DFT results

crystal	space group	theory	result
LaNiRhSnSb	P4/nmm	DFT (r2SCAN)	bulk modulus 109 GPa
Na3Cr3VO8	C2	r2SCAN+U	distance to the next valence band of its spin 0.33 eV
AgCsS3Zr	#11	r2SCAN+rVV10	volume 25.6 Å³ per atom
Fe6Ge5Li	#166	DFT (r2SCAN)	reflectance (450 nm) 49 %; reflectance (550 nm) 52 %; reflectance (633 nm) 53 %; reflectance (650 nm) 53 %